First-principles data

Compound & Case & Method & Remark & Result \\
\hline
abstraction ZnCl2(g) + H(g) → ZnCl(g) + HCl(g) & - & ωB97M-V//ωB97X-D3(BJ) & this method missed its lab check on activation energies & enthalpy of the doublet transition state relative to the separated reactants at 298 K 27.9 kJ mol⁻¹ \\
silylation channel of the gas-phase TiI4 + SiH4 reaction leading to Ti(SiH3)I3 + HI & - & ωB97M-V//ωB97X-D3(BJ) & not checked against measurements & Δ‡H at 298 K (singlet PES, referenced to separated reactants) 181.0 kJ mol⁻¹ \\
silylation channel of the gas-phase SnCl2 + SiH4 reaction leading to Sn(SiH3)Cl + HCl & - & ωB97M-V//ωB97X-D3(BJ) & not checked against measurements & Δ‡H at 298 K (singlet PES, referenced to separated reactants) 144.5 kJ mol⁻¹ \\
abstraction RhCl(CO)2(g) + SiH3(g) → Rh(CO)2(g) + SiH3Cl(g) & - & PBE0-D3(BJ)//ωB97X-D3(BJ) & the same calculation in ωB97M-V missed its lab check on activation energies; the saddle lies below the separated products & enthalpy of the doublet transition state relative to the separated reactants at 298 K -141.1 kJ mol⁻¹ \\
gas-phase oxidative addition CoCp(CO) + H2O → CoHCp(OH)(CO) & - & r²SCAN-D4//ωB97X-D3(BJ) & the same calculation in ωB97M-V missed its lab check on activation energies & activation enthalpy at 298 K relative to the separated reactants on the triplet surface 109.5 kJ mol⁻¹ \\
gas-phase reaction Al(CH3)3 → Al(CH2)(CH3) + CH4 & - & PBE0-D3(BJ) & the same calculation in ωB97M-V missed its lab check on main-group barriers & activation enthalpy at 298 K (one step) 306.8 kJ mol⁻¹; entropy change on activation at 298 K and 1 bar, one step -11 J/(mol K) \\
gas-phase reaction vtms → Si(CH2)(CH3)2 + C2H4 & vtms: vinyltrimethylsilane, SiC5H12 & optB88-vdW//PBE0-D3(BJ) & the same calculation in ωB97M-V missed its lab check on main-group barriers & activation enthalpy at 298 K (one step) 326.9 kJ mol⁻¹ \\
the gas-phase reaction ZnH(NHtBu) → Zn + tBuNH2 & - & PBE0-D3(BJ) & not checked against measurements & enthalpy of activation at 298 K (one step) 250.3 kJ mol⁻¹; single-step entropy of the transition state relative to the reactants at 298 K and 1 bar 4 J/(mol K) \\